With a search for hops corrected in HSE06 (with a learned potential, which alone relaxed some or all structures), we obtain for pyrochlore Sm₂Ge₂O₇ (ion: Cu, by: interstitial, directions: 1) an E_m (Cu_i, lowest-barrier path, HSE06) of 1.73 eV.
Calculations on Ni9Rh2O12 (C2/m) with r²SCAN+U yield a magnetic moment per atom of 0.00 Bohr magnetons per atom.
With RPBE, we obtain for the (001) surface of Nd2Rh2Al (Immm) a DFT (RPBE) adsorption energy for N* of -0.38 eV.
Calculations on CdAs₂ (I4₁22) with HSEsol yield a magnetic moment per atom of 0.00 Bohr magnetons per atom.